Computed values

Ta2Mo3CrC6 in P3m1, trigonal, Va_Mo^{0} (site 2 of 3), 48-atom cell, from the pure elements / r²SCAN / formation enthalpy: 5.8 eV